Computed values

Within r2SCAN meta-GGA, an ordered alloy with lithium at a site fraction x = 1/16 on the copper sublattice of Cu in No. 225 (neutral Cu15Li cell of symmetry Im-3m) (remark: good to about 1 Å³) is found to have a ΔV per Li atom vs. the undoped host of 0.5 Å^3.